Calculated properties

hybrid DFT (HSE06) run on orthorhombic ordered Mg0.75Zn0.25O [Pmmm, no. 47], Zn self-interstitial (Zn_{i}) (remark: further charges may be stable) finished: transition level above valence band (+2/+1) = 3.96 eV, transition level below conduction band (+2/+1) = 0.92 eV, transition level above valence band (+1/0) = 4.27 eV, transition level below conduction band (+1/0) = 0.60 eV